RPBE+D4 gives Cu replacing Al at the coincidence-site interface joining the (111) face of Al3Sc to a graphene bilayer (solute density one per 0.87 nm², 3:16 coincidence cell, 30° rotation, graphene strained by 1.8% and 1.8%) (remark: the same calculation in r2SCAN missed its lab check; an idealized interface, with no sites tried inside the graphene) a Rice-Wang change in the work of separation per solute atom (negative if embrittling) (solute on the Al3Sc fracture surface) of 0.00 eV.
RPBE predicts that lead segregated at the Mo(001)∥TiN(001) coincidence interface (one solute per 0.79 nm² of interface, lattice-matched at 8:9 surface cells with a 45° twist, mismatch strain of -0.7% and -0.7% taken up by TiN) (remark: the same calculation in r2SCAN missed its lab check; an idealized interface, with no sites tried inside the TiN) has a Rice-Wang change in the work of separation per solute atom (negative if embrittling) (solute on the Mo fracture surface) of -2.39 eV.
GGA-PBEsol predicts that P at the coincidence interface of Mo(110) with N-terminated WC-type TaN(0001) (one solute atom per 1.05 nm², matched at 15:14 surface cells, rotated by 0.4°, TaN strained by 1.4% and -0.7%) (remark: the same calculation in r2SCAN missed its lab check; an idealized interface, with no sites tried inside the TaN; the fracture surfaces are metastable) has a Rice-Wang change in the work of separation per solute atom (negative if embrittling) (solute on the TaN fracture surface) of -0.91 eV.
r²SCAN gives interstitial H at the Σ5 (310)[001] symmetric tilt grain boundary in fluorite NiSi2 (one solute atom per 0.92 nm²) (remark: not checked against measurements; the fracture surfaces are metastable; the cut leaves faces that lie above the crystal's plain ones) a Rice-Wang change in the work of separation per solute atom (negative if embrittling) (solute at its most stable site on either fracture surface) of -1.12 eV, a change in the work of separation per area (solute at its most stable site on either fracture surface) of -0.20 J/m² and a free-surface segregation energy from an interstitial site in bulk NiSi2 (negative if bound) (solute at its most stable site on either fracture surface) of -2.38 eV.